Calculated properties

formula, space group, case, method, WF [eV]
Nb12SnGe3, Fm-3, (211) surface, r2SCAN, 3.8
Ta₃Ge, "Pnma, #62", (011) surface plane, r2SCAN, 4.1